formula; symmetry; method; Voigt–Reuss–Hill shear modulus [GPa]; E_VRH [GPa]; C11 [GPa]; C12 [GPa]; C13 [GPa]; C33 [GPa]
ZnPbP2; P-4m2, no. 115; PBEsol; 32.67; 83.87; 113.1; 32.81; 50.01; 89.89